First-principles data

Formula	Space group	System	Method	Remark	Result
Y2Au2Sn	P42/mnm	(101) surface, 10.7 Å film	PBEsol	-	density of states within about 0.2 eV of the Fermi level 0.636 states/eV per atom
In3GaTe3Se	Cm	-	r²SCAN	-	lattice constant a 6.874 Å; lattice constant b 12.08 Å; lattice constant c 6.943 Å; β of the conventional cell 119.5 °
FeAs4	C2/m	(110) slab, film thickness 10.5 Å	r2SCAN+rVV10	doubtful: the gap is so narrow that the bands may be crossed or inverted	calculated smallest direct gap 0.245 eV
Mg3In2SnO8	Cm	neutral missing O atom (site 6 of 8), 28-atom simulation cell, with respect to the elemental phases	r²SCAN	-	formation energy 4.04 eV